DFT results

tetragonal PTO (P4mm), Ir substituting for Ti (IrTi); DD-RSH-CAM; distance from the Ir atom to its nearest neighbour, O (charge -1): 2.01 Å; displacement of the Ir atom from the lattice site (charge -1): 0.37 Å; distance from the Ir atom to its nearest neighbour, O (charge -2): 2.04 Å; displacement of the Ir atom from the lattice site (charge -2): 0.22 Å; distance from the Ir atom to its nearest neighbour, O (charge -3): 2.03 Å; displacement of the Ir atom from the lattice site (charge -3): 0.28 Å
cubic scandia, Ir substituting for Sc (IrSc), 8a site, CN = 6 (O), d_avg = 2.12 Å; DD-RSH-CAM; distance from the Ir atom to its nearest neighbour, O (charge +3): 1.91 Å; displacement of the Ir atom from the lattice site (charge +3): 0.00 Å; distance from the Ir atom to its nearest neighbour, O (charge +2): 1.96 Å; displacement of the Ir atom from the lattice site (charge +2): 0.00 Å; distance from the Ir atom to its nearest neighbour, O (charge +1): 1.99 Å; displacement of the Ir atom from the lattice site (charge +1): 0.00 Å
hafnon (hafnium silicate), Ir substituting for Si (IrSi); DD-RSH-CAM; distance from the Ir atom to its nearest neighbour, O (charge +2): 1.73 Å; displacement of the Ir atom from the lattice site (charge +2): 0.30 Å; distance from the Ir atom to its nearest neighbour, O (charge +1): 1.79 Å; displacement of the Ir atom from the lattice site (charge +1): 0.00 Å; distance from the Ir atom to its nearest neighbour, O (charge 0): 1.84 Å; displacement of the Ir atom from the lattice site (charge 0): 0.01 Å